DFT results

Formula	Symmetry	Case	Theory	Remark	ΔHf (EF = E_VBM + Eg/2) [eV]	Equilibrium charge state for a mid-gap Fermi level [e]	Formation energy (charge +1, Fermi level at VBM) [eV]	Formation energy (charge 0, Fermi level at VBM) [eV]	Formation energy (charge -1, Fermi level at VBM) [eV]	Formation energy (charge -2, Fermi level at VBM) [eV]
Al₃InP₄	P-43m, cubic	In-site Cr, chemically ordered alloy, elemental reservoirs (Δμi = 0 for all species)	HSE06 hybrid DFT	a hybrid suits this metal reservoir poorly; not checked against measurements	1.09	0.00	0.64	1.09	2.33	4.62